crystal  symmetry  method  calculated direct band gap [eV]
Ca$_4$HfO$_6$  R-3c, No. 167  hybrid DFT (HSE06)  5.47
Ta2Pt3Se4S4  Pbam  hybrid DFT (HSE06)  1.21